DFT results

Crystal, Symmetry, Theory, Calculated smallest direct gap [eV]
rhombohedral AsSbSe₂Te, "R3m, #160", HSE03, 0.456